When the lanthanum–hydrogen complex (La_Zr–Hᵢ) in monoclinic zirconium oxide (charge +1, spin 1/2, about C1 symmetry, nucleus: O with 3 Zr at 2.15 to 2.25 Å and 1 La at 2.41 Å, 4.48 Å from the atom with the most spin) is calculated with r²SCAN on HSE06 geometries (remark: a lower, rearranged state exists; in a test radical the isotropic part was over 25% off the all-electron value), the isotropic ¹⁷O hyperfine constant A_iso is -4.30 MHz and the ¹⁷O anisotropic HFCC A_aniso (A∥ = A_iso + 2A_aniso) is -3.10 MHz.

We ran r²SCAN+rVV10 on a 6-atom indium cluster supported on β-Si₃N₄(101̄0) bearing 4.5 NH₂ and 4.5 NH per square nanometre (unreacted with the surface) (remark: this method missed its lab check; the flat form may be barely stable, or a saddle; the flat form isn't level) and found that its total energy difference, heaped or upright configuration minus flat-lying configuration is -1.07 eV.